FeCo₂B [Pnma, #62] (-1% isotropic strain within the (100) plane) was studied in DFT-r2SCAN, where its mean density of states in a window of roughly ±0.4 eV centred on EF equals 0.699 states/eV per atom, its spin polarization ratio near the Fermi energy equals -60.15 % and its maximum atom-resolved spin moment equals 2.738 μB.
Hf₂TiVO₈ [Pmm2, #25] was studied in SCAN, where its mean density of states in a window of roughly ±0.4 eV centred on EF equals 0.123 states/eV per atom, its spin polarization ratio near the Fermi energy equals 99.49 % and its maximum atom-resolved spin moment equals 1.031 μB.
Zr3TaNb8 [R3m] (+1% biaxial strain in the (10-10) plane) was studied in DFT-r2SCAN, where its mean density of states in a window of roughly ±0.4 eV centred on EF equals 1.463 states/eV per atom, its energy relative to the unstrained structure equals 1.680 meV per atom and its average in-plane normal stress (+ tensile, − compressive) equals 1.365 GPa.
W₇Co₆ [R3̄m, #166] (+2.4% (101̄0) biaxial strain, out-of-plane dimension fixed) was studied in DFT-PBEsol, where its mean density of states in a window of roughly ±0.4 eV centred on EF equals 0.964 states/eV per atom, its energy relative to the unstrained structure equals 31.39 meV per atom and its average in-plane normal stress (+ tensile, − compressive) equals 15.38 GPa.
Within SOGGA, Ni₈As₂P [C2/m, #12] (+1.6% (001) biaxial strain, out-of-plane dimension fixed) is found to have a mean density of states in a window of roughly ±0.4 eV centred on EF of 0.617 states/eV per atom.
Within DFT-PBEsol, Ti₃Ag₃Au [Cmmm, #65] (-2.4% isotropic strain within the (010) plane) is found to have a mean density of states in a window of roughly ±0.4 eV centred on EF of 0.615 states/eV per atom, a spin polarization ratio near the Fermi energy of 8.70 %, a maximum atom-resolved spin moment of 0.536 μB, an energy relative to the unstrained structure of 9.963 meV per atom and an average in-plane normal stress (+ tensile, − compressive) of -3.740 GPa.
Within DFT-r2SCAN, TaW2SiGe [Pmc21] is found to have a mean density of states in a window of roughly ±0.4 eV centred on EF of 0.552 states/eV per atom.
ordered Hf₀.₅Zr₀.₅Ni₂ [P3̄m1, #164] was studied in DFT-r2SCAN, where its mean density of states in a window of roughly ±0.4 eV centred on EF equals 0.897 states/eV per atom.
Within DFT (LDA), Cu3AsS4 [Pc] is found to have a mean density of states in a window of roughly ±0.4 eV centred on EF of 0.600 states/eV per atom.
Within OFR2, TaB₂F₈ [C2/m, #12] is found to have a mean density of states in a window of roughly ±0.4 eV centred on EF of 0.525 states/eV per atom.
Ag13In3 [Amm2] (+2% uniaxial strain along [100], other dimensions held) was studied in DFT-r2SCAN, where its mean density of states in a window of roughly ±0.4 eV centred on EF equals 0.285 states/eV per atom, its energy relative to the unstrained structure equals 2.745 meV per atom and its longitudinal stress in uniaxial tension (+) or compression (−) equals 2.078 GPa.
Within DFT (LDA), In5Ga3Bi8 [C2/m] (remark: doubtful) is found to have a mean density of states in a window of roughly ±0.4 eV centred on EF of 0.614 states/eV per atom.